Calculated properties

Crystal; Space group; System; Method; Substitution energy [eV]
Ga1 Pt6 Y1; P4/mmm; Pd substitutional on Pt (PdPt) (next to 2 Ga, 8 Pt and 2 Y), 1 in 24; HSE; 0.01
Ge3 Y5; Fmmm; In substitutional on Ge (InGe) (9-fold site), 1 in 12; r2SCAN+rVV10; 1.20